Simulation summary

## amorphous InGaZnO4 quenched at 270 K/ps, Ga atom (bonded to 4 O at 1.83 to 1.96 Å), undefected host, quenched structure no. 3
LAK on r2SCAN geometries results
remark: such values missed their lab check; a learned potential made the glass
gallium-71 quadrupolar coupling C_Q: 20.0 MHz